Calculated properties

ScHfPt6 (space group P4/mmm), neutral Sc vacancy, 32-atom cell; DFT-HSE06; average DOS within approximately ±0.4 eV of the Fermi level 0.481 states/eV per atom
Sn₂AuSb (space group R3m, no. 160); DFT-PBEsol (remark: doubtful); average DOS within approximately ±0.4 eV of the Fermi level 0.525 states/eV per atom
Ga₆Co₅Fe (space group Immm, no. 71); DFT-r2SCAN; average DOS within approximately ±0.4 eV of the Fermi level 0.401 states/eV per atom
V₃As₂ (space group P4/m, no. 83); r2SCAN+rVV10 (remark: doubtful); average DOS within approximately ±0.4 eV of the Fermi level 0.592 states/eV per atom; spin polarization ratio near the Fermi energy 7.65 %; maximum site-projected spin moment 1.899 μB
Ag3SbTe4 (space group C2/m), neutral Te vacancy (next to 5 Ag and 1 Sb), 24-atom cell; OFR2; average DOS within approximately ±0.4 eV of the Fermi level 0.438 states/eV per atom
Ta₈Nb (space group I4/mmm, no. 139); vdW-DF-cx; average DOS within approximately ±0.4 eV of the Fermi level 1.366 states/eV per atom
Al₂ZnCu₄Mn (space group P4/mmm, no. 123); DFT-r2SCAN; average DOS within approximately ±0.4 eV of the Fermi level 0.322 states/eV per atom; spin polarization ratio near the Fermi energy -18.25 %; maximum site-projected spin moment 3.637 μB
Cu₂Ni₅Co₃ (space group P3m1, no. 156), Fe at the Co position (Fe_Co) (site 3 of 3), 16.7% Fe substitution; DFT-r2SCAN; average DOS within approximately ±0.4 eV of the Fermi level 0.895 states/eV per atom; spin polarization ratio near the Fermi energy -67.89 %; net magnetic moment of the simulation cell (spin only) 19.03 μB; maximum site-projected spin moment 2.840 μB
Al₃Cu₈Ni (space group C2, no. 5); DFT-r2SCAN; average DOS within approximately ±0.4 eV of the Fermi level 0.339 states/eV per atom
Ga₆Cu₄La (space group P6̄m2, no. 187), Cd at the Ga position (Cd_Ga) (12-fold site), 1/18 substitution; optB88-vdW; average DOS within approximately ±0.4 eV of the Fermi level 0.317 states/eV per atom
MgTi5N6 (space group C2/m), Zr substituting for Ti (site 3 of 3), 1 in 15; DFT-PBEsol; average DOS within approximately ±0.4 eV of the Fermi level 0.307 states/eV per atom
CuNiRu₂ (space group P4/mmm, no. 123), Li at the Cu position (Li_Cu), 1/9 substitution; DFT-PBEsol; average DOS within approximately ±0.4 eV of the Fermi level 1.234 states/eV per atom
C15 Cr₂Nb (space group Fd3̄m, no. 227), Sn at the Nb position (Sn_Nb), 1/8 substitution; HSE03; average DOS within approximately ±0.4 eV of the Fermi level 0.623 states/eV per atom
Mn₂B (space group I4/mcm, no. 140), O at the B position (O_B), 25% O substitution; PBEsol+U; average DOS within approximately ±0.4 eV of the Fermi level 0.897 states/eV per atom
YLa₂Mg₅ (space group C2/m, no. 12); WC; average DOS within approximately ±0.4 eV of the Fermi level 0.853 states/eV per atom
AlPt₂Ti (space group P4/mmm, no. 123), neutral Al-on-Ti antisite (Al_Ti), (001)-oriented, in-plane biaxial strain of -1%, supercell size 48 atoms; optB88-vdW; average DOS within approximately ±0.4 eV of the Fermi level 0.656 states/eV per atom
CaYSn2 (space group P4/mmm); r2SCAN+D3(BJ)-ATM+SOC; average DOS within approximately ±0.4 eV of the Fermi level 0.560 states/eV per atom
AgPd₂Hf (space group P4/mmm, no. 123); r2SCAN+D3(BJ)-ATM+SOC; average DOS within approximately ±0.4 eV of the Fermi level 0.330 states/eV per atom
ordered Hf₀.₂₅Zr₀.₅Ti₀.₂₅Si₂ (space group Amm2, no. 38), W at the Zr position (W_Zr), 1/8 substitution; DFT-PBEsol; average DOS within approximately ±0.4 eV of the Fermi level 0.325 states/eV per atom
kappa-AlCo₃C (space group Pm3̄m, no. 221), neutral C vacancy (V_C), supercell size: 35 atoms; DFT-r2SCAN; average DOS within approximately ±0.4 eV of the Fermi level 0.550 states/eV per atom; spin polarization ratio near the Fermi energy -4.73 %; net magnetic moment of the simulation cell (spin only) 17.29 μB; maximum site-projected spin moment 1.008 μB
Nb₃Ta₂TiC₃ (space group R3, no. 146), neutral Ta vacancy (V_Ta) (site 2 of 2), supercell size: 36 atoms; r2SCAN+D3(BJ); average DOS within approximately ±0.4 eV of the Fermi level 0.545 states/eV per atom
Al₉Ag₂Ca₃ (space group C2/m, no. 12); rSCAN; average DOS within approximately ±0.4 eV of the Fermi level 0.241 states/eV per atom
In₃NiRh₂Mg₃ (space group P6̄2m, no. 189), neutral Ni-on-Rh antisite (Ni_Rh), supercell size: 27 atoms; SOGGA; average DOS within approximately ±0.4 eV of the Fermi level 0.485 states/eV per atom
WP2 (space group C2/m), Ir substituting for W, 1 in 12; OFR2; average DOS within approximately ±0.4 eV of the Fermi level 0.295 states/eV per atom